{"formula": "gas-phase Co(CH₂CHCH₂)(CO)₃ + SiH₄ silylation product complex before separation into Co(SiH₃)(CO)₃ and CH₃CHCH₂", "case": "S = 0", "xc": "ωB97M-V//ωB97X-D3(BJ)", "remark": "not checked against measurements", "relative enthalpy at 298 K (vs. separated reactants) [kJ mol⁻¹]": -63.5}
{"formula": "reactant complex of the gas-phase reaction HfCp2Cl2 + Si(NH2)3 → HfCp2Cl + SiCl(NH2)3", "case": "doublet; second reactant: a molecular model of a K centre, which is a threefold Si with an unpaired electron; surface modeled: silicon nitride", "xc": "r2SCAN-D4//ωB97X-D3(BJ)", "remark": "not checked against measurements; strong spin-orbit coupling is left out", "relative enthalpy at 298 K (vs. separated reactants) [kJ mol⁻¹]": -20.5}
{"formula": "the reactant complex of the gas-phase abstraction Ru(chd)(CO)3 + NH2 → Ru(cyclo[CH2CHCHCHCHCH])(CO)3 + NH3", "case": "doublet; chd: 1,3-cyclohexadiene", "xc": "ωB97M-V//ωB97X-D3(BJ)", "remark": "not checked against measurements", "relative enthalpy at 298 K (vs. separated reactants) [kJ mol⁻¹]": -3.7}
{"formula": "product complex (PC) for the ligand exchange Ni(CH₂CHCH₂)₂(g) + Si₂H₆(g) → NiH(CH₂CHCH₂)(g) + CH₂CHCH₂SiH₂SiH₃(g)", "case": "S = 0", "xc": "r2SCAN-D4//ωB97X-D3(BJ)", "remark": "not checked against measurements", "relative enthalpy at 298 K (vs. separated reactants) [kJ mol⁻¹]": -18.8}
{"formula": "product complex of the gas-phase protolysis Rh(Me-amd)(CO)2 + HCl → RhCl(CO)2 + HMe-amd", "case": "singlet; HMe-amd: N,N'-dimethylacetamidine, Me-amd: N,N'-dimethylacetamidinate", "xc": "PW6B95-D3(BJ)//ωB97X-D3(BJ)", "remark": "not checked against measurements", "relative enthalpy at 298 K (vs. separated reactants) [kJ mol⁻¹]": -131.4}